InSn<sub>6</sub>Te<sub>8</sub> (10-14) surface (R-3)
functional: r2SCAN+rVV10
γ<sub>surf</sub>: 0.28 J/m^2

ErPdGa<sub>2</sub> (010) surface (Cmcm)
functional: r2SCAN
γ<sub>surf</sub>: 1.28 J/m^2

NbRu (112) surface (P4/mmm)
functional: r2SCAN
γ<sub>surf</sub>: 2.23 J/m^2

K<sub>4</sub>SnO<sub>4</sub> (101) surface (P-1)
functional: r2SCAN
γ<sub>surf</sub>: 0.36 J/m^2

Ca<sub>3</sub>NiPd (101) surface (P2<sub>1</sub>/m), treated as non-magnetic
functional: r2SCAN
γ<sub>surf</sub>: 0.64 J/m^2

sulvanite-type Cu<sub>3</sub>TaS<sub>4</sub> (110) surface
functional: r2SCAN
γ<sub>surf</sub>: 0.65 J/m^2

HfNb2Re (Fm-3m), (331) surface
functional: r2SCAN
γ<sub>surf</sub>: 2.47 J/m^2

Ti<sub>4</sub>InN (100) surface (C2/m)
functional: r2SCAN
γ<sub>surf</sub>: 1.91 J/m^2

Sc<sub>2</sub>OsRh (311) surface (Fm-3m)
functional: r2SCAN
γ<sub>surf</sub>: 2.31 J/m^2

AgHf<sub>4</sub>N<sub>3</sub> (01-15) surface (R-3m)
functional: r2SCAN
γ<sub>surf</sub>: 1.84 J/m^2

TiFe<sub>5</sub> (131) surface (Cmmm)
functional: r2SCAN
γ<sub>surf</sub>: 2.40 J/m^2

Lu<sub>17</sub>Al<sub>6</sub>TcO<sub>36</sub> (001) surface (P1)
functional: r2SCAN
γ<sub>surf</sub>: 1.47 J/m^2

Rb<sub>3</sub>K<sub>3</sub>Zn<sub>4</sub>Sn<sub>3</sub>Se<sub>13</sub> (01-12) surface (R3m)
functional: r2SCAN+rVV10
remark: may be polar
γ<sub>surf</sub>: 0.31 J/m^2

AlSbI<sub>6</sub> (20-1) surface (C2/m)
functional: r2SCAN+rVV10
γ<sub>surf</sub>: 0.10 J/m^2

LTT La<sub>2</sub>NiO<sub>4</sub> (112) surface
functional: r2SCAN+U
γ<sub>surf</sub>: 1.10 J/m^2

Nd2Zr2O7 (Fd-3m), (211) surface
functional: r2SCAN
γ<sub>surf</sub>: 1.80 J/m^2

Na<sub>2</sub>ReO<sub>3</sub> (0001) surface (P6<sub>3</sub>/mcm)
functional: r2SCAN
remark: may be polar
γ<sub>surf</sub>: 1.30 J/m^2

AsSe2 (C2), (11-2) surface
functional: r2SCAN+D4
remark: may be polar
γ<sub>surf</sub>: 0.35 J/m^2

Ag<sub>8</sub>Cd<sub>3</sub>AuGe<sub>4</sub>Te<sub>12</sub>Se<sub>4</sub> (001) surface (Cm)
functional: r2SCAN+rVV10
γ<sub>surf</sub>: 0.42 J/m^2

Ti<sub>9</sub>O<sub>2</sub>N<sub>4</sub> (01-13) surface (P-3c1)
functional: r2SCAN
γ<sub>surf</sub>: 2.31 J/m^2

ordered AuGaTe<sub>0.5</sub>S<sub>1.5</sub> (10-1) surface (C2)
functional: r2SCAN
remark: perhaps lowered by a distortion
γ<sub>surf</sub>: 0.18 J/m^2

Bi<sub>3</sub>O<sub>3</sub>S (10-14) surface (R-3)
functional: r2SCAN
γ<sub>surf</sub>: 0.24 J/m^2

ordered In<sub>0.5</sub>GaAl<sub>0.5</sub>O<sub>3</sub> (100) surface (P-1)
functional: r2SCAN
γ<sub>surf</sub>: 0.60 J/m^2

PdRh2Nb4Te12 (C2/m), (20-1) surface
functional: r2SCAN+rVV10
γ<sub>surf</sub>: 0.20 J/m^2

Gd<sub>2</sub>GeB<sub>2</sub>O<sub>8</sub> (210) surface (Pbcn)
functional: r2SCAN
γ<sub>surf</sub>: 1.29 J/m^2

CsMnP (001) surface (P4/nmm)
functional: r2SCAN+rVV10
γ<sub>surf</sub>: 0.14 J/m^2

BiNi<sub>2</sub>Te<sub>2</sub> (0001) surface (P6<sub>3</sub>/mmc), treated as non-magnetic
functional: r2SCAN+rVV10
γ<sub>surf</sub>: 0.26 J/m^2

CaNiSi<sub>2</sub>O<sub>6</sub> (110) surface (C2/c)
functional: r2SCAN+U
γ<sub>surf</sub>: 1.07 J/m^2

Zr<sub>5</sub>Ge<sub>3</sub>C (21-30) surface (P6<sub>3</sub>/mcm)
functional: r2SCAN
γ<sub>surf</sub>: 1.89 J/m^2

Pd<sub>2</sub>Cu<sub>13</sub> (221) surface (P-1)
functional: r2SCAN
γ<sub>surf</sub>: 1.54 J/m^2

MoN2 (Fd-3m), (100) surface
functional: r2SCAN
γ<sub>surf</sub>: 0.81 J/m^2

RuPdAl<sub>2</sub> (110) surface (P4/mmm)
functional: r2SCAN
γ<sub>surf</sub>: 2.01 J/m^2